DFT results

| crystal | space group | case | theory | remark | bulk resistivity at room temperature [μΩ-cm] |
|---|---|---|---|---|---|
| cubic In1 O1 Sr3 | Pm3̄m, cubic | - | PBEsol | - | 88.5 |
| hexagonal Ti1 Zn2 | P6̄2m, hexagonal | - | PBEsol | doubtful | 46.5 |
| tetragonal Ru1 Si3 Sr1 | I4mm, tetragonal | - | r2SCAN | - | 31.3 |
| orthorhombic Al1 Cu1 Ga1 Zn1 | Cmme, orthorhombic | - | r2SCAN | - | 6.9 |
| tetragonal ordered CuS₀.₅Te₀.₅ | P4̄m2, tetragonal | ε_biax = +2.4% in the (100) plane | r2SCAN | - | 26.2 |
| trigonal N5 Nb2 V1 Zr2 | P3m1, trigonal | in the Ta₂Nb₂VN₅ lattice | PBEsol | - | 26.3 |
| Pt3In | Cmmm | - | r2SCAN | - | 12.4 |
| cubic Ba2 Sc1 Sr1 | F4̄3m, cubic | - | r2SCAN | - | 67.0 |
| tetragonal Ag1 Mg4 Pd1 | P4/mmm, tetragonal | - | PBEsol | - | 5.2 |
| orthorhombic C3 Mo1 Nb1 W1 | Amm2, orthorhombic | - | r2SCAN | - | 29.8 |
| VAgZn2 | P4/mmm | - | PBEsol | - | 19.3 |
| BaSrGa | F-43m | - | r2SCAN | - | 67.5 |
| hexagonal ruthenium monoboride | P6̄m2, hexagonal | - | r2SCAN | - | 6.6 |
| rhombohedral ordered GaTe₀.₅Se₀.₅ | R3̄m, rhombohedral | [112̄0], [11̄00] shear strain component = +1.5% | PBEsol | - | 19.4 |
| LaYH4 | P4/mmm | 1 + 1 superlattice | r2SCAN | - | 24.7 |
| tetragonal Cu1 Ir3 | P4/mmm, tetragonal | - | r2SCAN | - | 6.2 |
| trigonal Co2 P2 Ta1 | P3̄m1, trigonal | in the ZrCo₂P₂ lattice | PBEsol | - | 27.7 |
| trigonal C3 Nb1 Ta2 V3 | P3m1, trigonal | - | r2SCAN | - | 25.2 |
| hexagonal La1 Mg2 Zn3 | P6/mmm, hexagonal | - | PBEsol | - | 41.6 |
| rhombohedral C1 In1 Zr2 | R3m, rhombohedral | - | PBEsol | - | 15.6 |
| rhombohedral Ga1 La1 Pd1 Si1 | R3m, rhombohedral | - | PBEsol | - | 29.8 |
| ScZr2Al | P4/mmm | - | PBEsol | - | 44.7 |
| tetragonal Nb5 W3 | P4/mmm, tetragonal | - | PBEsol | - | 7.8 |
| ZrNbCSi | P-3m1 | on the lattice of ZrNbCGe | PBEsol | - | 25.5 |
| tetragonal Ta2 V1 W3 | P4/mmm, tetragonal | - | r2SCAN | - | 8.9 |
| orthorhombic Ag1 Mg1 Sr2 | Amm2, orthorhombic | in the Sr₂AgZn lattice | PBEsol | - | 19.9 |
| PdNiGe | P4/nmm | -0.5% uniaxial strain along [001] | PBEsol | - | 11.6 |
| cubic Ge1 Ir1 V6 | Pm3̄, cubic | - | r2SCAN | - | 99.1 |
| Al2AgCu5 | P4/mmm | - | PBEsol | - | 4.8 |
| hexagonal ordered Hf₀.₅Zr₀.₅N | P6₃/mmc, hexagonal | - | r2SCAN | doubtful | 38.4 |
| trigonal Al2 Au2 La1 Zn1 | P3̄m1, trigonal | - | r2SCAN | - | 35.1 |
| tetragonal Hf1 Ti2 Zn1 | P4/mmm, tetragonal | - | r2SCAN | - | 47.6 |